Computed values

When Co3RuSi8 (space group Cmmm, No. 65) (at 12 GPa) is calculated with LDA, the density of states within about 0.4 eV of the Fermi level is 0.378 states/eV per atom.

When Sn3Cu2AgS8 (space group R-3m) is calculated with MS-B86bl, the density of states within about 0.4 eV of the Fermi level is 0.326 states/eV per atom.

We ran WC on PtSbSe (space group P213) and found that its density of states within about 0.4 eV of the Fermi level is 0.430 states/eV per atom.

When Zr2FeIn3 (space group P63/mmc) (on the lattice of Zr2FeAl3) is calculated with optB86b-vdW, the density of states within about 0.4 eV of the Fermi level is 0.807 states/eV per atom and the spin polarisation near the Fermi level is 7.11 %.

When SiTe2 (space group Pa-3, No. 205) (+1.6% uniaxial strain along [111], other dimensions held) is calculated with optB86b-vdW, the density of states within about 0.4 eV of the Fermi level is 0.611 states/eV per atom.

When wurtz-kesterite Ag2FeS4Si (spins up-up-down-down) is calculated with LDA, the density of states within about 0.4 eV of the Fermi level is 0.368 states/eV per atom, the largest spin moment on one atom is 2.932 μB and the energy relative to the parallel start is -14.98 meV per Fe atom.

We ran AM05 on CoFe2Ge8Ni (space group Immm, No. 71) and found that its density of states within about 0.4 eV of the Fermi level is 0.410 states/eV per atom, its spin polarisation near the Fermi level is 16.42 % and its largest spin moment on one atom is 0.598 μB.

When HfPt10Ti (space group C2/m, No. 12) is calculated with r2SCAN, the density of states within about 0.4 eV of the Fermi level is 0.743 states/eV per atom.

We ran mBEEF on MoNbS8Ti2 (space group Pmm2, No. 25) (-1% uniaxial strain along [100]) and found that its density of states within about 0.4 eV of the Fermi level is 0.333 states/eV per atom.

When CuGaN2Se6 (space group P-31c, No. 163) is calculated with OFR2, the density of states within about 0.4 eV of the Fermi level is 0.321 states/eV per atom.

When GeZn3 (space group Pmmn, No. 59) (on the lattice of Cu3Ge) is calculated with WC, the density of states within about 0.4 eV of the Fermi level is 0.279 states/eV per atom.

We ran SCAN on Ge6Pt7Zr4 (space group Im-3m, No. 229) (at 10 GPa) and found that its density of states within about 0.4 eV of the Fermi level is 0.689 states/eV per atom.